DFT results

Formula & Symmetry & Case & Functional & Result & experiment \\
\hline
rhombohedral Sn$_{2}$AuSb & No. 166 & - & DFT (r2SCAN) & unit-cell parameter a 4.219 Å; unit cell dimension c 20.06 Å; crystal density 8.960 g/cc; mean nearest-neighbour (NN) spacing 2.908 Å; shortest interatomic contact 2.859 Å & - \\
1T-SiTe$_{2}$ & - & - & r²SCAN+D3(BJ) & unit-cell parameter a 3.777 Å; unit cell dimension c 6.755 Å & - \\
4H-NbSe$_{2}$ & No. 187 & - & r²SCAN+D3(BJ) & unit-cell parameter a 3.462 Å; unit cell dimension c 25.30 Å & a = 3.44, c = 25.24 Å (4Ha) \\
MgInBr3 & Pnma & Te substituting for Br (1-fold site), 4.17% Te & DFT (r2SCAN) & unit-cell parameter a 9.707 Å; b lattice parameter 3.915 Å; unit cell dimension c 15.56 Å; mean separation between the doped site and its nearest neighbour (NN) 2.910 Å; relative change in mean atomic volume 0.778 % & - \\